## Pd2CuAu [R3m]
r²SCAN results
formation energy: -0.1 eV per atom